Computed values

Formula	Space group	Method	Theoretical density [g/cm³]	Decomposition energy ΔEd (compound minus competing phases) [meV/atom]	Atomisation energy per atom [eV atom⁻¹]
triclinic ordered CaZr₀.₅Ti₀.₅SiO₅	P1̄, no. 2	r²SCAN+rVV10	3.77	12	6.77